ZrNi₂Si₂ (1 0 3) (space group #139) was studied in DFT-r2SCAN (remark: on (103), nearest to Ni), where its barrier to splitting adsorbed H2 in r2SCAN equals 0.33 eV, its transition-state energy for splitting H2 in r2SCAN equals -0.10 eV and its energy of H2's fragments side by side in r2SCAN equals -0.36 eV.